| formula | case | theory | d(N–Ga) at the TS (bond formed) [Å] | d(H–N) at the TS (bond formed) [Å] | transition-state interatomic distance of the N–H bond broken in the reaction [Å] | lower-bound estimate of the transition structure's imaginary frequency [1/cm] |
|---|---|---|---|---|---|---|
| clean (10-10) surface of GaN | reaction NH3(g) → NH2* + H* (dissociative adsorption; NH2 goes to the Ga atom and H to the N atom) at two bonded surface atoms (bare Ga and bare N), A = 1.32 nm² per surface cell | r2SCAN+rVV10 | 1.98 | 1.39 | 1.27 | 1379 |